DFT-r2SCAN predicts that Al2(CN2)3 in R-3c (T = 600 K) has a lattice thermal conductivity within one 100 nm grain (a) of 5.0 W/(m K), a lattice thermal conductivity within one 100 nm grain (b) of 5.0 W/(m K) and a lattice thermal conductivity within one 100 nm grain (c) of 7.5 W/(m K).